First-principles data

According to PBEsol, Ta9Co2S6 (space group P-62m) has a near-Fermi-level density of states (DOS, window half-width ≈ 0.4 eV) of 0.515 states/eV per atom. According to r²SCAN+D3(BJ), NbW3Te8 (space group Pm) has a near-Fermi-level density of states (DOS, window half-width ≈ 0.4 eV) of 0.315 states/eV per atom. According to rev-vdW-DF2, InAu3O2 (space group Pmma) (+1.5% uniaxial strain along [001]) has a near-Fermi-level density of states (DOS, window half-width ≈ 0.4 eV) of 0.191 states/eV per atom. According to r2SCAN, AgPd6AuSn4 (space group P-3m1, No. 164) (external pressure of 3 GPa) (remark: doubtful) has a near-Fermi-level density of states (DOS, window half-width ≈ 0.4 eV) of 0.310 states/eV per atom. At the PBE level, Ta4WZrC6 (space group P3m1) shows a near-Fermi-level density of states (DOS, window half-width ≈ 0.4 eV) of 0.322 states/eV per atom. At the r²SCAN+rVV10 level, Nb2WMoS8 (space group Pmm2, No. 25) ((010) biaxial strain, ε = +3%) shows a near-Fermi-level density of states (DOS, window half-width ≈ 0.4 eV) of 0.365 states/eV per atom, a strain energy per atom of 27.03 meV per atom and an average of the two in-plane principal stresses (tension taken as positive) of 7.539 GPa. According to LDA, lacunar spinel V4GaS8 (space group F-43m, No. 216) (+2.4% axial strain in the [001] direction) (remark: doubtful: the average over energy may be far from the value at the Fermi level itself, and can even change the other way) has a near-Fermi-level density of states (DOS, window half-width ≈ 0.4 eV) of 0.507 states/eV per atom and a degree of spin polarisation around EF of -13.80 %. At the PBEsol level, NbP2O6 (space group Pbca, No. 61) shows a near-Fermi-level density of states (DOS, window half-width ≈ 0.4 eV) of 0.297 states/eV per atom. According to PBE+D3, I (space group Fmmm) has a near-Fermi-level density of states (DOS, window half-width ≈ 0.4 eV) of 0.547 states/eV per atom and a largest normal-mode wavenumber at the simulation cell's Brillouin-zone center of 145.7 cm⁻¹. At the PBEsol level, KCo2Zn9 (space group P6/mmm, No. 191) (external pressure of 3 GPa) (remark: doubtful: the cell's symmetry or starting geometry may have kept it from a lower structure) shows a near-Fermi-level density of states (DOS, window half-width ≈ 0.4 eV) of 0.543 states/eV per atom. At the PBE level, ZrTiSn2S8 (space group P2/m, No. 10) shows a near-Fermi-level density of states (DOS, window half-width ≈ 0.4 eV) of 0.148 states/eV per atom. According to PBEsol, Mn3Cr3O8 (space group R-3m, No. 166) (remark: not the ground state) has a near-Fermi-level density of states (DOS, window half-width ≈ 0.4 eV) of 0.214 states/eV per atom, a degree of spin polarisation around EF of 74.19 % and a largest on-site spin moment of 4.487 Bohr magnetons. According to r2SCAN, Zr3Ta3Al2C4 (space group P3m1, No. 156) has a near-Fermi-level density of states (DOS, window half-width ≈ 0.4 eV) of 0.310 states/eV per atom. According to LDA, Hf3WO8 (space group P1, No. 1) has a near-Fermi-level density of states (DOS, window half-width ≈ 0.4 eV) of 0.403 states/eV per atom. According to PBE, Au7Ag3Sn2Bi3 (space group P3m1, No. 156) (external pressure of 1.5 GPa) has a near-Fermi-level density of states (DOS, window half-width ≈ 0.4 eV) of 0.353 states/eV per atom. At the TPSS level, CrTaN2 (space group P4/mmm, No. 123) (antiferromagnetic order between adjacent (100) planes) shows a near-Fermi-level density of states (DOS, window half-width ≈ 0.4 eV) of 0.520 states/eV per atom and a largest on-site spin moment of 2.322 Bohr magnetons.